CdTa₂O₆ in Imm2; r²SCAN+rVV10; m_h* (harmonic average over directions) 1.938 m_0
Ti2Pt2GaSb in I-42d; DFT-PBEsol; m_h* (harmonic average over directions) 0.827 m_0; G_VRH 58.99 GPa; Hill-averaged Young's modulus 156.8 GPa; elastic stiffness c11 211.4 GPa; elastic stiffness c12 125.7 GPa
ordered RbLiTe₀.₇₅Se₀.₂₅ in I4mm; DFT-PBEsol (remark: doubtful); m_h* (harmonic average over directions) 0.773 m_0
K₂TeCl₄I₂ in I4/m; DFT-r2SCAN; m_h* (harmonic average over directions) 1.513 m_0
Mg2CdP2 in P3m1; TASK; m_h* (harmonic average over directions) 0.417 m_0
CaGa₂Se₄ in I422; optB88-vdW; m_h* (harmonic average over directions) 0.625 m_0
BaAl₂PbO₆ in R3̄; mTASK; m_h* (harmonic average over directions) 1.563 m_0
LaGaSeS in Pm; r²SCAN+D3(BJ); m_h* (harmonic average over directions) 0.432 m_0
BeZn4SSe4 in R3m; DFT-PBEsol; m_h* (harmonic average over directions) 0.314 m_0
SrIn2P2 in R-3m; DFT (LDA) (remark: doubtful: the gap is so narrow that the bands may be inverted); m_h* (harmonic average over directions) 0.072 m_0
Cs₂RbMg₃H₉ in R3̄m; r²SCAN+SOC; m_h* (harmonic average over directions) 1.177 m_0; mixing enthalpy with respect to R3̄m CsMgH₃ and R3̄m RbMgH₃ 0.676 meV/atom
As₄SO₃ in P1; rVV10 (remark: doubtful: the gap is so narrow that the bands may be inverted); m_h* (harmonic average over directions) 0.669 m_0
NaHTe in P21/m; DFT-r2SCAN; m_h* (harmonic average over directions) 0.698 m_0
BaAg₂SiSe₄ in I222; PBEsol+D3 (remark: doubtful: the gap is so narrow that the bands may be inverted); m_h* (harmonic average over directions) 0.363 m_0
TeAsBr in P3m1; DFT-r2SCAN; m_h* (harmonic average over directions) 0.721 m_0
ordered K₀.₅Li₀.₅TaO₃ in Pmm2; DFT-HSE06 (remark: doubtful); m_h* (harmonic average over directions) 1.605 m_0